Calculated properties

Compound, Symmetry, Case, Theory, Remark, Result
one V atom on free-standing monolayer 1H-WSe2 with one W vacancy, -, -, rev-vdW-DF2 on r²SCAN+rVV10 geometries, the same calculation in r2SCAN+rVV10 missed its lab check, "maximum binding energy over all sites, relative to the free atom (positive = bound) 11.00 eV; relative energy of the permeation transition state (reference: isolated atom) -4.72 eV; energy of the lowest-energy site referenced to the adatom on the pristine sheet -9.23 eV; energy change from an adatom on the pristine sheet to the transition state for crossing the sheet -2.95 eV"
Al (aluminum), "Fm-3m, no. 225", "complex of off-centre F_Al with one H interstitial, 108-site supercell, pair separation 2.15 Å, 1 common host neighbor, F coordinated by 3 Al and H by 3 Al", r²SCAN, "not checked against measurements; may include binding to the vacancy beside F; the interaction reaches far, so further shells and periodic images may matter", "E_bind (> 0 attractive, < 0 repulsive) 0.376 eV"